Task: estimate the HSE06 on r2SCAN geometries result for an O atom (bonded to 1 In, 1 Ga and 1 Zn; 2.86 Å from the defect) at an O vacancy (charge 0; the missing O was bonded to 2 In, 1 Ga and 1 Zn; nearest metals Ga at 1.6 Å, In at 1.9 Å, Zn at 2.0 Å, In at 2.3 Å and In at 3.6 Å) in amorphous InGaZnO4 (cooled at 270 K/ps) (remark: such values missed their lab check; a learned potential made the glass).
Answer: ¹⁷O C_Q 2.74 MHz